DFT results

Ni3Zr2Hf (Amm2)
functional: PET-OMat-S (machine-learned potential)
volume: 16.5 Å³ per atom

ordered Sr0.5Ca0.5O (P-6m2), -1% axial strain in the [1-100] direction
functional: rigid-ion Morse (force field)
volume: 15.3 Å³ per atom

Al3ScO6 (R-3)
functional: r²SCAN0
calculated direct band gap: 8.475 eV

In2Sc2YN5 (R3m), uniaxial strain ∥ [11-20]: +1.5%, transverse dimensions constant
functional: DFT-PBEsol
average nearest-neighbor distance ⟨dNN⟩: 2.289 Å
shortest Sc nearest-neighbour distance: 2.252 Å
longest Sc bond length in the first coordination shell: 2.324 Å